[DFT-HSE06] In3PAs2 (100) [Imm2], 4.3 Å thick film: E_vac − E_CBM = 3.3 eV
[rev-vdW-DF2] ZnPS3 [R-3], sheet, 2 layers: E_vac − E_CBM = 4.1 eV
[DFT-HSE06] In4Se3S, gallium incorporated on the indium sublattice (site 1 of 4) in a sheet, 25% Ga doping: E_vac − E_CBM = 4.1 eV
[rVV10] HfTiPt2Se8 [C2], two-dimensional crystal, 1L (remark: doubtful: the result may have an error that comes from the set-up or the analysis): E_vac − E_CBM = 4.8 eV
[DFT-r2SCAN] KAg3Te2 (100) [C2/m], 15.7 Å thick film: E_vac − E_CBM = 3.6 eV
[DFT-HSE06] BeCd2ZnS4 (11-20) [R3m], 5.8 Å thick film: E_vac − E_CBM = 3.5 eV
[DFT-PBEsol] Ca2ZnNAs (010) [P2_1/m], 7.6 Å thick film: E_vac − E_CBM = 2.7 eV
[TM] TaWReS6, two-dimensional crystal: E_vac − E_CBM = 4.5 eV
[rVV10] BaBi2O4 [R-3m], two-dimensional crystal, 1L: E_vac − E_CBM = 2.0 eV
[rVV10] α-ZrNCl [Pmmn], two-dimensional crystal, 1L: E_vac − E_CBM = 4.7 eV
[r2SCAN+D3(BJ)] Sr2MgS3 [P-3m1], (10-10) surface, 3.5 Å film: E_vac − E_CBM = 2.5 eV
[DFT-PBEsol] ZnSb2 (001) [P2_1/c], 8.6 Å thick film: E_vac − E_CBM = 3.9 eV